compound; space group; system; theory; remark; result
monoclinic NaCaSiO4H; P2_1, No. 4; Ca monovacancy; r2SCAN with HSE06 band edges; -; "(1-/2-) defect level above the top of the valence band 2.72 eV; (1-/2-) defect level below the bottom of the conduction band 3.57 eV"
monoclinic La3SbO3; C2/m, No. 12; O self-interstitial; hybrid DFT (HSE06); further charges may be stable; "(0/1-) defect level above the top of the valence band 0.00 eV; (0/1-) defect level below the bottom of the conduction band 1.30 eV; (1-/2-) defect level above the top of the valence band 0.03 eV; (1-/2-) defect level below the bottom of the conduction band 1.27 eV"
ilmenite-type MgGeO3; R-3, No. 148; Mg monovacancy; r2SCAN with HSE06 band edges; further charges may be stable; "(1-/2-) defect level above the top of the valence band 2.30 eV; (1-/2-) defect level below the bottom of the conduction band 3.64 eV"
wurtzite BeO; P6_3mc, No. 186; Be monovacancy; PBE0; -; "(1+/0) defect level above the top of the valence band 1.57 eV; (0/1-) defect level above the top of the valence band 2.15 eV; (1-/2-) defect level above the top of the valence band 2.77 eV"